Calculations on the gas-phase dissociative ionization e⁻ + NiCl(NH2) → NiCl⁺ + NH2 + 2 e⁻ with PBE0-D3(BJ)//ωB97X-D3(BJ) (remark: not checked against measurements) yield a minimum energy thermochemically required for the reaction at 0 K of 12.23 eV. Calculations on the gas-phase dissociative electron attachment e⁻ + TiF4(OMe2) → TiF3(OMe2) + F⁻ with PBE0-D3(BJ)//ωB97X-D3(BJ) (remark: not checked against measurements) yield a minimum energy thermochemically required for the reaction at 0 K of 2.10 eV. Calculations on the gas-phase dissociative ionization e⁻ + IrMe2 → IrMe⁺ + CH3 + 2 e⁻ with r2SCAN-D4//ωB97X-D3(BJ) (remark: not checked against measurements) yield a minimum energy thermochemically required for the reaction at 0 K of 10.90 eV. With ωB97M-V//ωB97X-D3(BJ), we obtain for the gas-phase dissociative ionization e⁻ + TiCl(NMe2) → TiCl + NMe2⁺ + 2 e⁻ (remark: not checked against measurements; unsure, as CCSD(T) disagrees; a ground state's spin is unsure; the ion is taken intact, though it has a lower isomer) a minimum energy thermochemically required for the reaction at 0 K of 12.31 eV. Calculations on dissociative electron ionisation of an isolated SiH$_3$(OCH$_2$CF$_3$) molecule into SiH$_3$⁺, neutral OCH$_2$CF$_3$ and 2 outgoing electrons with ωB97M-V//ωB97X-D3(BJ) (remark: not checked against measurements) yield a minimum energy thermochemically required for the reaction at 0 K of 12.73 eV. With ωB97M-V//ωB97X-D3(BJ), we obtain for the gas-phase DEA pathway of W(CO)$_2$(PH$_3$) with W(CO)(PH$_3$)⁻ as the ionic fragment and CO as the neutral fragment (remark: not checked against measurements; spin-contaminated) a minimum energy thermochemically required for the reaction at 0 K of 1.40 eV. Calculations on dissociative electron capture by gaseous TiOI$_2$ to give TiOI⁻ and atomic iodine with PBE0-D3(BJ)//ωB97X-D3(BJ) (remark: not checked against measurements) yield a minimum energy thermochemically required for the reaction at 0 K of 1.35 eV. Calculations on the AlH$_2$(NH$_3$)⁺ + H + 2e⁻ channel in electron ionization of gaseous AlH$_3$(NH$_3$) with CCSD(T)//ωB97X-D3(BJ) (remark: not checked against measurements) yield a minimum energy thermochemically required for the reaction at 0 K of 9.26 eV.